When Si on B's site in BN (F-43m) (charge 0, spin 1/2, about C3v symmetry, nucleus: B with 4 N at 1.55 to 1.57 Å, 2.58 Å from the atom with the most spin, mean of 3 alike) is calculated with HSE06 (remark: this charge is never the stable one; the cell is far too small for this state), the boron-11 quadrupole coupling constant (QCC) is 0.51 MHz, the asymmetry of the EFG tensor is 0.71, the net unpaired spin inside the atomic Voronoi polyhedron is 0.015 electrons and the spin-up minus spin-down p occupation in the atom's PAW sphere is 0.003 electrons.